Relaxed structures from a DFT study of Ta substituting for Cu at the Σ5 (310)[001] symmetric tilt grain boundary in θ-CuAl2

They can include metastable forms and reference structures, such as a clean host or a free molecule. Learned potentials proposed many of the starting structures, and made any amorphous part.

A periodic cell (112 Al, 55 Cu and 1 Ta atoms), relaxed in r2SCAN with the first 28 atoms held:
168
Lattice="9.5995 0 0 -2.3999 9.4891 0 0 0 26.7024" pbc="T T T"
Cu 1.197 1.057 0
Cu 3.603 1.057 0
Cu 5.996 1.057 0
Cu 8.403 1.057 0
Al 0 3.394 0
Al 4.8 3.394 0
Al 2.4 5.23 0
Al 7.2 5.23 0
Al 0 6.384 0
Al 4.8 6.384 0
Al 2.4 8.301 0
Al 7.2 8.301 0
Al 0 8.804 1.514
Al 4.8 8.804 1.514
Al 2.4 2.554 1.641
Al 7.2 2.554 1.641
Cu -1.173 4.744 1.987
Cu 1.174 4.744 1.987
Cu 3.627 4.744 1.987
Cu 5.973 4.744 1.987
Cu -1.173 4.744 24.716
Cu 1.174 4.744 24.716
Cu 3.627 4.744 24.716
Cu 5.973 4.744 24.716
Al 2.4 2.554 25.062
Al 7.2 2.554 25.062
Al 0 8.804 25.188
Al 4.8 8.804 25.188
Al 0.013 0.73 2.241
Al 4.81 0.738 2.242
Al 2.417 6.95 2.27
Al 7.219 6.948 2.27
Al 0.022 3.116 3.515
Al 4.835 3.119 3.523
Al 0.01 6.307 3.608
Al 4.819 6.31 3.605
Cu -1.164 8.572 3.787
Cu 1.228 8.565 3.788
Cu 3.637 8.578 3.783
Cu 6.029 8.561 3.78
Al 2.454 1.312 4.069
Al 7.255 1.312 4.081
Al 2.433 4.49 4.2
Al 7.234 4.492 4.215
Al 2.467 6.942 5.344
Al 7.267 6.94 5.376
Al 0.045 0.595 5.458
Al 4.849 0.594 5.468
Cu 1.26 2.821 5.711
Cu 3.668 2.827 5.732
Cu 6.065 2.824 5.752
Cu 8.463 2.838 5.752
Al 0.047 5.085 5.981
Al 4.911 5.085 5.97
Al 0.063 8.299 6.042
Al 4.881 8.3 6.038
Al 2.47 4.494 7.177
Al 2.498 1.215 7.313
Al 7.305 1.191 7.306
Al 7.278 4.416 7.358
Cu -1.087 6.636 7.627
Cu 1.29 6.696 7.565
Cu 3.721 6.662 7.556
Cu 6.108 6.665 7.608
Al 2.503 8.894 7.903
Al 7.287 8.877 7.878
Al 0.105 2.579 7.978
Al 4.906 2.571 7.991
Al 0.241 5.011 9.243
Al 4.919 5.028 9.191
Al 4.895 8.111 9.338
Al 0.084 8.167 9.268
Cu 1.284 0.875 9.511
Cu 6.116 0.875 9.531
Al 2.518 3.295 9.502
Cu 8.493 0.939 9.592
Cu 3.688 0.967 9.617
Al 7.414 3.228 9.713
Al 2.535 6.352 9.679
Al 7.316 6.337 9.826
Al 5.136 2.607 10.949
Al 0.236 2.541 11.085
Al 2.418 8.662 11.09
Al 7.071 8.682 11.105
Cu -1.06 4.751 11.345
Cu 6.114 4.783 11.413
Al 2.282 0.185 11.717
Cu 2.918 2.465 11.726
Ta 1.814 4.804 11.728
Al 4.401 6.712 11.739
Al 0.004 6.897 11.797
Al 7.122 0.732 11.87
Al 4.348 4.303 13.071
Al 4.528 1.2 13.254
Cu 5.822 8.39 13.317
Al -0.137 1.113 13.367
Al 6.846 3.141 13.396
Al -0.193 4.017 13.383
Al 7.066 6.08 13.363
Cu -1.382 8.347 13.393
Cu 3.461 8.526 13.371
Cu 1.049 8.44 13.476
Al 2.273 6.367 13.849
Al 2.171 2.953 13.99
Al 7.046 0.717 14.87
Al 2.23 0.517 15.006
Al 4.703 6.964 15.045
Al -0.253 6.925 15.103
Cu 5.824 4.718 15.216
Cu 8.185 4.699 15.331
Cu 3.446 4.737 15.384
Cu 1.034 4.753 15.377
Al 4.654 2.512 15.57
Al 7.016 8.738 15.636
Al 2.296 8.78 15.634
Al -0.143 2.511 15.699
Al 7.052 6.326 16.872
Al 2.28 6.381 16.883
Al 2.268 3.153 16.987
Al 7.016 3.198 16.955
Cu 1.07 0.902 17.213
Cu 3.479 0.925 17.197
Cu 5.877 0.938 17.152
Cu 8.256 0.926 17.169
Al -0.115 8.184 17.491
Al 4.674 8.183 17.451
Al -0.166 4.986 17.592
Al 4.685 4.986 17.566
Al 4.708 2.558 18.749
Al -0.099 2.548 18.75
Al 2.293 8.887 18.84
Al 7.079 8.872 18.838
Cu -1.306 6.647 19.114
Cu 1.098 6.633 19.096
Cu 5.894 6.646 19.088
Cu 3.497 6.655 19.101
Al 2.306 1.181 19.445
Al 7.093 1.196 19.426
Al 2.32 4.406 19.361
Al 7.106 4.4 19.355
Al -0.086 5.072 20.714
Al 4.719 5.072 20.702
Al -0.069 8.268 20.668
Al 4.73 8.283 20.658
Cu 1.135 2.84 20.974
Cu 3.532 2.824 20.979
Cu 5.936 2.839 20.979
Cu 8.333 2.82 20.978
Al -0.044 0.592 21.247
Al 4.751 0.596 21.246
Al 2.331 6.931 21.335
Al 7.124 6.929 21.334
Al 2.365 4.495 22.493
Al 7.167 4.495 22.493
Al 2.35 1.304 22.629
Al 7.147 1.304 22.631
Cu -1.229 8.556 22.923
Cu 1.164 8.567 22.92
Cu 3.572 8.555 22.919
Cu 5.964 8.567 22.917
Al -0.015 6.305 23.092
Al 4.786 6.301 23.086
Al -0.031 3.117 23.19
Al 4.766 3.114 23.191
Al 2.382 6.946 24.432
Al 7.179 6.946 24.432
Al -0.006 0.73 24.46
Al 4.793 0.727 24.462

A periodic cell (112 Al, 55 Cu and 1 Ta atoms), relaxed in r2SCAN with the first 28 atoms held:
168
Lattice="9.5995 0 0 -2.3999 9.4891 0 0 0 26.7024" pbc="T T T"
Cu 1.197 1.057 0
Cu 3.603 1.057 0
Cu 5.996 1.057 0
Cu 8.403 1.057 0
Al 0 3.394 0
Al 4.8 3.394 0
Al 2.4 5.23 0
Al 7.2 5.23 0
Al 0 6.384 0
Al 4.8 6.384 0
Al 2.4 8.301 0
Al 7.2 8.301 0
Al 0 8.804 1.514
Al 4.8 8.804 1.514
Al 2.4 2.554 1.641
Al 7.2 2.554 1.641
Cu -1.173 4.744 1.987
Cu 1.174 4.744 1.987
Cu 3.627 4.744 1.987
Cu 5.973 4.744 1.987
Cu -1.173 4.744 24.716
Cu 1.174 4.744 24.716
Cu 3.627 4.744 24.716
Cu 5.973 4.744 24.716
Al 2.4 2.554 25.062
Al 7.2 2.554 25.062
Al 0 8.804 25.188
Al 4.8 8.804 25.188
Al 0.001 0.727 2.24
Al 4.801 0.73 2.24
Al 2.394 6.946 2.268
Al 7.197 6.944 2.272
Al -0.005 3.112 3.503
Al 4.797 3.118 3.512
Al -0.003 6.303 3.612
Al 4.794 6.306 3.601
Cu -1.202 8.559 3.776
Cu 1.189 8.563 3.782
Cu 3.597 8.562 3.777
Cu 5.99 8.564 3.784
Al 2.395 1.303 4.068
Al 7.186 1.306 4.069
Al 2.393 4.497 4.207
Al 7.195 4.496 4.206
Al -0.007 0.598 5.444
Al 4.786 0.6 5.44
Al 2.377 6.936 5.362
Al 7.195 6.936 5.36
Cu 1.189 2.828 5.716
Cu 3.584 2.832 5.72
Cu 5.985 2.837 5.734
Cu 8.385 2.833 5.71
Al -0.013 5.074 5.988
Al 4.775 5.071 5.977
Al -0.016 8.284 6.037
Al 4.78 8.28 6.027
Al 2.384 1.196 7.276
Al 7.17 1.21 7.263
Al 2.37 4.397 7.334
Al 7.183 4.408 7.333
Cu -1.213 6.647 7.601
Cu 3.565 6.628 7.572
Cu 5.985 6.639 7.578
Cu 1.174 6.652 7.619
Al 2.334 8.902 7.837
Al 7.215 8.89 7.848
Al -0.007 2.546 7.932
Al 4.772 2.55 7.97
Al 4.761 8.303 8.984
Al -0.007 4.949 9.124
Al 4.781 4.989 9.132
Al -0.038 8.177 9.272
Cu 1.186 0.924 9.539
Cu 3.568 0.925 9.534
Cu 8.373 0.946 9.489
Cu 5.97 0.926 9.553
Al 2.396 3.178 9.73
Al 7.176 3.165 9.718
Al 2.359 6.317 9.822
Al 7.214 6.317 9.81
Al -0.019 2.482 11.027
Al 7.173 8.78 11.025
Al 4.779 2.507 11.122
Al 2.315 8.754 11.067
Cu 8.39 4.676 11.342
Al 4.639 7.032 11.261
Cu 1.209 4.662 11.397
Cu 3.572 4.706 11.388
Cu 6.011 4.702 11.362
Al -0.004 6.899 11.634
Al 7.185 0.619 11.81
Al 2.382 0.704 11.833
Ta 5.963 8.111 13.348
Al -0.106 1.107 13.355
Al 4.755 1.091 13.355
Al 6.798 3.13 13.352
Al 2.707 3.214 13.357
Al -0.039 3.854 13.355
Al 4.837 5.44 13.354
Al 7.508 5.851 13.36
Al 2.168 6.02 13.352
Cu 3.49 8.313 13.352
Cu -1.174 8.389 13.359
Cu 1.155 8.377 13.353
Al 7.185 0.612 14.896
Al 2.382 0.699 14.878
Al -0.004 6.897 15.075
Cu 1.209 4.661 15.311
Cu 3.571 4.707 15.317
Cu 6.013 4.694 15.342
Cu 8.392 4.677 15.371
Al 4.644 7.033 15.439
Al 4.779 2.506 15.587
Al 2.316 8.75 15.641
Al -0.019 2.481 15.682
Al 7.169 8.77 15.685
Al 2.362 6.313 16.885
Al 7.208 6.31 16.901
Al 2.397 3.174 16.977
Al 7.171 3.16 16.99
Cu 1.185 0.919 17.166
Cu 3.569 0.921 17.173
Cu 5.97 0.921 17.151
Cu 8.372 0.941 17.218
Al -0.035 8.174 17.439
Al -0.007 4.948 17.586
Al 4.781 4.985 17.575
Al 4.761 8.297 17.719
Al 4.775 2.549 18.735
Al -0.009 2.542 18.773
Al 2.333 8.898 18.868
Al 7.212 8.884 18.86
Cu -1.214 6.644 19.108
Cu 1.174 6.647 19.085
Cu 3.564 6.626 19.136
Cu 5.983 6.634 19.131
Al 2.385 1.192 19.429
Al 7.168 1.205 19.443
Al 2.373 4.394 19.367
Al 7.184 4.405 19.371
Al -0.015 5.069 20.715
Al 4.775 5.067 20.729
Al -0.014 8.278 20.667
Al 4.782 8.275 20.679
Cu 1.189 2.824 20.987
Cu 3.584 2.829 20.984
Cu 5.985 2.834 20.971
Cu 8.385 2.829 20.993
Al -0.004 0.597 21.26
Al 4.787 0.599 21.264
Al 2.374 6.932 21.345
Al 7.195 6.93 21.347
Al 2.391 4.494 22.494
Al 7.197 4.493 22.497
Al 2.39 1.302 22.636
Al 7.185 1.303 22.634
Cu -1.2 8.558 22.927
Cu 1.19 8.564 22.923
Cu 3.599 8.56 22.926
Cu 5.991 8.562 22.921
Al 0.001 6.302 23.088
Al 4.8 6.306 23.1
Al -0.007 3.113 23.199
Al 4.798 3.117 23.19
Al 2.392 6.945 24.436
Al 7.197 6.943 24.433
Al 0.002 0.724 24.462
Al 4.802 0.729 24.462

A periodic cell (112 Al, 55 Cu and 1 Ta atoms), relaxed in r2SCAN with the first 28 atoms held:
168
Lattice="9.5995 0 0 -2.3999 9.4891 0 0 0 26.7024" pbc="T T T"
Cu 1.197 1.057 0
Cu 3.603 1.057 0
Cu 5.996 1.057 0
Cu 8.403 1.057 0
Al 0 3.394 0
Al 4.8 3.394 0
Al 2.4 5.23 0
Al 7.2 5.23 0
Al 0 6.384 0
Al 4.8 6.384 0
Al 2.4 8.301 0
Al 7.2 8.301 0
Al 0 8.804 1.514
Al 4.8 8.804 1.514
Al 2.4 2.554 1.641
Al 7.2 2.554 1.641
Cu -1.173 4.744 1.987
Cu 1.174 4.744 1.987
Cu 3.627 4.744 1.987
Cu 5.973 4.744 1.987
Cu -1.173 4.744 24.716
Cu 1.174 4.744 24.716
Cu 3.627 4.744 24.716
Cu 5.973 4.744 24.716
Al 2.4 2.554 25.062
Al 7.2 2.554 25.062
Al 0 8.804 25.188
Al 4.8 8.804 25.188
Al -0.001 0.73 2.243
Al 4.802 0.73 2.243
Al 2.401 6.944 2.274
Al 7.196 6.939 2.271
Al -0.006 3.114 3.51
Al 4.792 3.11 3.513
Al -0.001 6.292 3.62
Al 4.799 6.291 3.624
Cu -1.195 8.553 3.772
Cu 1.186 8.558 3.774
Cu 3.596 8.555 3.785
Cu 5.998 8.555 3.785
Al 2.394 1.306 4.071
Al 7.191 1.31 4.065
Al 2.393 4.501 4.211
Al 7.193 4.487 4.211
Al 0.014 0.615 5.409
Al 4.77 0.611 5.413
Al 2.368 6.932 5.38
Al 7.204 6.913 5.372
Cu 1.192 2.846 5.726
Cu 3.576 2.841 5.731
Cu 5.98 2.83 5.735
Cu 8.394 2.831 5.733
Al -0.018 5.079 6.014
Al 4.78 5.062 6.022
Al -0.018 8.251 6.031
Al 4.79 8.254 5.964
Al 7.173 1.27 7.25
Al 2.382 1.205 7.288
Al 2.381 4.388 7.37
Al 7.178 4.383 7.365
Cu -1.221 6.624 7.636
Cu 1.175 6.63 7.641
Cu 3.562 6.628 7.633
Cu 5.987 6.617 7.625
Al 2.233 8.918 7.795
Al 7.323 8.911 7.773
Al 4.758 2.526 7.979
Al 0.001 2.558 7.967
Al 4.782 8.502 8.591
Al 4.764 4.927 9.165
Al -0.022 4.952 9.168
Al -0.026 8.134 9.306
Cu 8.374 0.908 9.542
Cu 1.187 0.895 9.551
Cu 3.568 0.886 9.578
Cu 5.953 0.883 9.569
Al 2.386 3.137 9.774
Al 7.154 3.136 9.765
Al 2.315 6.306 9.878
Al 7.21 6.281 9.86
Ta 4.76 7.269 10.9
Al 7.233 8.711 11.02
Al -0.032 2.452 11.056
Al 2.317 8.697 11.131
Al 4.774 2.49 11.158
Cu 1.184 4.642 11.418
Cu 8.362 4.635 11.389
Cu 3.549 4.699 11.399
Cu 5.988 4.677 11.402
Al -0.043 6.878 11.692
Al 7.137 0.649 11.837
Al 2.36 0.671 11.87
Al 4.769 5.676 13.225
Al 2.703 3.188 13.338
Al 7.457 5.918 13.339
Al 2.137 6.055 13.32
Al 5.933 8.159 13.29
Al -0.102 1.135 13.383
Al 4.778 1.063 13.379
Al 6.777 3.162 13.357
Al -0.055 3.87 13.377
Cu 3.566 8.268 13.381
Cu -1.283 8.39 13.375
Cu 1.135 8.385 13.376
Al 2.356 0.683 14.85
Al 7.143 0.681 14.877
Al -0.042 6.933 15.074
Cu 3.551 4.758 15.231
Cu 5.969 4.805 15.248
Cu 1.179 4.715 15.31
Cu 8.353 4.72 15.35
Al 4.776 2.577 15.538
Al 4.665 7.053 15.454
Al 2.341 8.739 15.626
Al -0.03 2.525 15.689
Al 7.19 8.761 15.685
Al 2.395 3.207 16.932
Al 2.34 6.321 16.888
Al 7.176 6.341 16.889
Al 7.139 3.217 16.951
Cu 3.575 0.952 17.125
Cu 5.96 0.966 17.133
Cu 1.196 0.947 17.155
Cu 8.368 0.956 17.157
Al 4.765 4.998 17.549
Al -0.02 8.202 17.461
Al -0.034 4.978 17.575
Al 4.777 8.334 17.707
Al -0.008 2.566 18.747
Al 4.787 2.578 18.72
Al 2.337 8.92 18.839
Al 7.212 8.91 18.85
Cu -1.219 6.662 19.097
Cu 1.175 6.661 19.091
Cu 3.57 6.656 19.117
Cu 5.981 6.65 19.116
Al 2.384 4.413 19.345
Al 2.392 1.214 19.407
Al 7.175 1.226 19.416
Al 7.184 4.413 19.351
Al -0.013 5.083 20.704
Al 4.78 5.082 20.713
Al -0.014 8.303 20.657
Al 4.786 8.302 20.668
Cu 1.197 2.844 20.974
Cu 3.592 2.84 20.961
Cu 5.992 2.843 20.969
Cu 8.392 2.838 20.975
Al 4.791 0.603 21.247
Al 0.001 0.607 21.251
Al 2.379 6.943 21.337
Al 7.191 6.946 21.337
Al 2.398 4.504 22.489
Al 7.198 4.502 22.489
Al 2.398 1.312 22.622
Al 7.194 1.312 22.625
Cu -1.199 8.568 22.918
Cu 1.192 8.571 22.92
Cu 3.601 8.568 22.92
Cu 5.991 8.568 22.92
Al 0 6.308 23.085
Al 4.798 6.308 23.093
Al 0.001 3.118 23.188
Al 4.797 3.125 23.182
Al 2.394 6.947 24.432
Al 7.2 6.95 24.433
Al 0 0.728 24.46
Al 4.801 0.734 24.459

A periodic cell (112 Al and 56 Cu atoms), relaxed in r2SCAN with the first 28 atoms held:
168
Lattice="9.5995 0 0 -2.3999 9.4891 0 0 0 26.7024" pbc="T T T"
Cu 1.197 1.057 0
Cu 3.603 1.057 0
Cu 5.996 1.057 0
Cu 8.403 1.057 0
Al 0 3.394 0
Al 4.8 3.394 0
Al 2.4 5.23 0
Al 7.2 5.23 0
Al 0 6.384 0
Al 4.8 6.384 0
Al 2.4 8.301 0
Al 7.2 8.301 0
Al 0 8.804 1.514
Al 4.8 8.804 1.514
Al 2.4 2.554 1.641
Al 7.2 2.554 1.641
Cu -1.173 4.744 1.987
Cu 1.174 4.744 1.987
Cu 3.627 4.744 1.987
Cu 5.973 4.744 1.987
Cu -1.173 4.744 24.716
Cu 1.174 4.744 24.716
Cu 3.627 4.744 24.716
Cu 5.973 4.744 24.716
Al 2.4 2.554 25.062
Al 7.2 2.554 25.062
Al 0 8.804 25.188
Al 4.8 8.804 25.188
Al 0.003 0.727 2.244
Al 4.802 0.73 2.245
Al 2.403 6.948 2.274
Al 7.203 6.946 2.273
Al 0.003 3.114 3.513
Al 4.803 3.117 3.517
Al 0.003 6.304 3.616
Al 4.801 6.303 3.616
Cu -1.19 8.561 3.787
Cu 1.201 8.562 3.792
Cu 3.61 8.563 3.784
Cu 6.001 8.559 3.788
Al 2.412 1.306 4.075
Al 7.21 1.306 4.074
Al 2.404 4.496 4.213
Al 7.205 4.499 4.214
Al 2.402 6.933 5.376
Al 7.203 6.934 5.379
Al 0.006 0.595 5.457
Al 4.808 0.596 5.459
Cu 1.209 2.829 5.724
Cu 3.606 2.833 5.737
Cu 6.007 2.834 5.729
Cu 8.406 2.832 5.727
Al 0.004 5.077 5.996
Al 4.8 5.078 6.002
Al 4.8 8.28 6.045
Al 0.004 8.278 6.051
Al 2.413 1.195 7.285
Al 7.19 1.194 7.28
Al 2.405 4.409 7.346
Al 7.196 4.409 7.34
Cu -1.202 6.647 7.614
Cu 1.199 6.647 7.624
Cu 5.992 6.65 7.614
Cu 3.596 6.656 7.609
Al 2.403 8.891 7.87
Al 7.192 8.879 7.868
Al 0.004 2.541 7.95
Al 4.803 2.566 7.978
Al -0.026 4.965 9.131
Al 4.767 5.013 9.171
Al 0.003 8.171 9.258
Al 4.799 8.17 9.279
Cu 1.21 0.926 9.53
Cu 5.98 0.919 9.546
Cu 8.374 0.918 9.523
Cu 3.594 0.914 9.56
Al 2.384 3.171 9.727
Al 7.155 3.175 9.715
Al 2.353 6.308 9.839
Al 7.184 6.337 9.83
Al -0.031 2.488 11.021
Al 7.231 8.771 10.982
Al 4.778 2.511 11.138
Al 2.345 8.732 11.114
Cu 3.516 4.632 11.393
Cu 1.159 4.685 11.392
Cu 5.971 4.728 11.356
Cu 8.338 4.679 11.358
Cu 4.27 7.002 11.423
Al -0.064 6.906 11.654
Al 2.348 0.69 11.849
Al 7.119 0.68 11.801
Al 5.855 8.091 13.203
Al -0.133 1.124 13.337
Al -0.08 3.892 13.346
Al 4.775 5.395 13.299
Al 2.163 6.079 13.316
Cu -1.35 8.372 13.332
Al 4.723 1.091 13.357
Al 6.772 3.146 13.351
Al 2.637 3.188 13.371
Al 7.426 5.9 13.35
Cu 1.088 8.39 13.352
Cu 3.514 8.371 13.423
Al 2.313 0.681 14.84
Al 7.112 0.676 14.877
Al -0.074 6.914 15.034
Cu 1.163 4.707 15.291
Cu 3.523 4.729 15.293
Cu 8.333 4.691 15.334
Cu 5.958 4.75 15.318
Al 4.601 7.029 15.385
Al 4.747 2.543 15.559
Al 2.288 8.743 15.629
Al 7.131 8.767 15.632
Al -0.042 2.499 15.66
Al 2.323 6.322 16.891
Al 7.154 6.346 16.873
Al 2.361 3.19 16.952
Al 7.133 3.187 16.968
Cu 1.167 0.92 17.142
Cu 3.546 0.937 17.137
Cu 5.938 0.943 17.146
Cu 8.344 0.938 17.155
Al -0.04 8.174 17.431
Al -0.05 4.968 17.558
Al 4.746 4.987 17.572
Al 4.759 8.29 17.661
Al -0.025 2.549 18.741
Al 4.765 2.558 18.731
Al 2.323 8.898 18.834
Al 7.189 8.893 18.839
Cu -1.233 6.648 19.083
Cu 1.16 6.644 19.087
Cu 3.557 6.646 19.122
Cu 5.97 6.639 19.11
Al 2.376 4.401 19.35
Al 2.369 1.198 19.407
Al 7.159 1.208 19.417
Al 7.174 4.4 19.355
Al -0.027 5.073 20.705
Al 4.769 5.07 20.711
Al -0.021 8.286 20.652
Al 4.778 8.287 20.666
Cu 1.185 2.833 20.972
Cu 3.581 2.826 20.969
Cu 5.982 2.833 20.973
Cu 8.381 2.827 20.973
Al -0.008 0.595 21.243
Al 4.786 0.594 21.246
Al 2.369 6.932 21.337
Al 7.184 6.934 21.331
Al 2.391 4.494 22.489
Al 7.194 4.496 22.488
Al 2.389 1.306 22.627
Al 7.188 1.306 22.628
Cu -1.203 8.561 22.914
Cu 1.188 8.566 22.918
Cu 3.598 8.562 22.919
Cu 5.989 8.563 22.917
Al -0.001 6.303 23.083
Al 4.797 6.304 23.09
Al -0.008 3.116 23.187
Al 4.792 3.12 23.185
Al 2.393 6.947 24.432
Al 7.197 6.948 24.432
Al -0.001 0.724 24.46
Al 4.8 0.727 24.459

A periodic cell (112 Al, 55 Cu and 1 Ta atoms), relaxed in r2SCAN with the first 28 atoms held:
168
Lattice="9.5995 0 0 -2.3999 9.4891 0 0 0 26.7024" pbc="T T T"
Cu 1.197 1.057 0
Cu 3.603 1.057 0
Cu 5.996 1.057 0
Cu 8.403 1.057 0
Al 0 3.394 0
Al 4.8 3.394 0
Al 2.4 5.23 0
Al 7.2 5.23 0
Al 0 6.384 0
Al 4.8 6.384 0
Al 2.4 8.301 0
Al 7.2 8.301 0
Al 0 8.804 1.514
Al 4.8 8.804 1.514
Al 2.4 2.554 1.641
Al 7.2 2.554 1.641
Cu -1.173 4.744 1.987
Cu 1.174 4.744 1.987
Cu 3.627 4.744 1.987
Cu 5.973 4.744 1.987
Cu -1.173 4.744 24.716
Cu 1.174 4.744 24.716
Cu 3.627 4.744 24.716
Cu 5.973 4.744 24.716
Al 2.4 2.554 25.062
Al 7.2 2.554 25.062
Al 0 8.804 25.188
Al 4.8 8.804 25.188
Al -0.002 0.718 2.239
Al 4.793 0.721 2.243
Al 2.391 6.939 2.266
Al 7.192 6.939 2.266
Al -0.021 3.096 3.506
Al 4.785 3.103 3.515
Al -0.011 6.288 3.609
Al 4.795 6.29 3.614
Cu -1.21 8.54 3.785
Cu 1.182 8.548 3.777
Cu 3.591 8.539 3.779
Cu 5.981 8.547 3.776
Al 2.382 1.287 4.056
Al 7.181 1.28 4.071
Al 2.382 4.46 4.206
Al 7.186 4.473 4.209
Al -0.026 0.569 5.441
Al 4.78 0.566 5.448
Al 2.372 6.901 5.351
Al 7.157 6.901 5.36
Cu 1.168 2.788 5.711
Cu 3.57 2.786 5.733
Cu 5.971 2.803 5.73
Cu 8.364 2.797 5.729
Al -0.05 5.024 5.974
Al 4.761 5.032 5.99
Al -0.032 8.23 6.016
Al 4.769 8.236 6.035
Al 2.357 1.153 7.276
Al 7.156 1.15 7.258
Al 2.357 4.37 7.303
Al 7.144 4.337 7.373
Cu -1.28 6.555 7.594
Cu 1.164 6.565 7.559
Cu 3.563 6.592 7.601
Cu 5.941 6.593 7.61
Al 2.404 8.836 7.831
Al 7.1 8.847 7.836
Al -0.039 2.505 7.945
Al 4.758 2.505 7.969
Al -0.051 8.176 8.865
Al -0.076 4.958 9.143
Al 4.742 4.939 9.19
Al 4.747 8.098 9.266
Cu 5.962 0.86 9.505
Cu 8.32 0.889 9.491
Cu 1.136 0.847 9.558
Cu 3.555 0.848 9.567
Al 2.369 3.141 9.644
Al 7.112 3.182 9.754
Al 2.369 6.261 9.795
Al 7.113 6.276 9.865
Al 4.835 2.43 11.046
Al -0.143 2.508 10.954
Al 2.59 8.654 11.089
Al 6.922 8.724 11.074
Al -0.036 8.957 11.249
Cu 1.205 4.665 11.268
Cu 5.888 4.704 11.466
Cu 8.296 4.672 11.462
Al 7.11 0.783 11.85
Al 4.748 6.924 11.799
Al 3.51 4.507 11.913
Ta 2.266 1.936 12.155
Al 0.017 6.572 12.188
Al 6.999 3.261 13.338
Al 0.232 3.879 13.334
Al 7.081 6.145 13.333
Cu -1.27 8.521 13.331
Al -0.173 1.213 13.383
Al 4.74 1.278 13.418
Cu 1.158 8.527 13.356
Cu 3.554 8.524 13.4
Cu 5.943 8.489 13.364
Al 2.41 6.283 13.651
Al 2.725 3.312 14.245
Al 2.328 0.682 14.869
Al 7.143 0.715 14.929
Al -0.079 7.048 15.076
Al 4.857 7.072 15.062
Cu -1.211 4.785 15.221
Cu 6.034 4.823 15.252
Cu 1.203 4.878 15.424
Cu 3.657 4.997 15.501
Al 7.156 8.819 15.634
Al 2.345 8.86 15.63
Al -0.021 2.634 15.738
Al 4.905 2.681 15.712
Al 7.224 6.414 16.871
Al 2.373 6.513 16.939
Al 7.219 3.298 16.973
Cu 1.196 0.991 17.139
Cu 3.586 1.025 17.135
Al 2.408 3.288 17.051
Cu 5.998 1.01 17.192
Cu 8.377 1.004 17.187
Al 0.001 8.268 17.478
Al 4.795 8.274 17.483
Al -0.012 5.073 17.589
Al 4.847 5.09 17.619
Al 0.002 2.62 18.744
Al 4.799 2.624 18.747
Al 2.385 8.969 18.83
Al 7.2 8.956 18.826
Cu -1.197 6.713 19.102
Cu 1.197 6.724 19.133
Cu 3.601 6.741 19.134
Cu 6.003 6.735 19.103
Al 2.401 1.254 19.408
Al 7.191 1.253 19.432
Al 2.404 4.496 19.411
Al 7.199 4.473 19.358
Al -0.005 5.127 20.72
Al 4.807 5.129 20.706
Al 0.001 8.349 20.663
Al 4.806 8.351 20.675
Cu 1.202 2.872 20.974
Cu 3.602 2.876 20.971
Cu 6.007 2.886 20.98
Cu 8.4 2.879 20.968
Al 0.005 0.634 21.251
Al 4.805 0.647 21.26
Al 7.201 6.971 21.335
Al 2.397 6.981 21.351
Al 2.403 4.527 22.492
Al 7.206 4.535 22.496
Al 2.402 1.338 22.625
Al 7.206 1.335 22.621
Cu -1.192 8.589 22.918
Cu 1.2 8.592 22.923
Cu 3.609 8.591 22.924
Cu 6 8.589 22.926
Al 0.002 6.327 23.105
Al 4.806 6.327 23.1
Al -0.002 3.133 23.183
Al 4.805 3.131 23.183
Al 2.402 6.957 24.43
Al 7.205 6.955 24.431
Al 0.002 0.75 24.461
Al 4.803 0.748 24.463
